Computed values

r2SCAN+rVV10 gives a surface Mo atom (bonded to 2 O and 10 Mo, and to N of the adsorbate; 1.1 Å below the adsorbate-free surface's top heavy atom; one of 2 alike) beside reacted Ta(NMe2)5 (split into C8H24N4Ta (on Mo and O) and C2H6N (on Mo)) on (110) surface of molybdenum with a 2×1 superstructure of oxygen in threefold hollows at half-monolayer coverage (coverage 0.89 per nm²) (remark: other products may be lower) a length of the shortest molybdenum–oxygen bond of 2.03 Å, a length of the longest molybdenum–oxygen bond of 2.11 Å, a minimum bond distance r_min(Mo–Mo) of 2.59 Å, a max. Mo-Mo bond distance of 3.19 Å and a surface–adsorbate Mo–N bond length of 2.17 Å.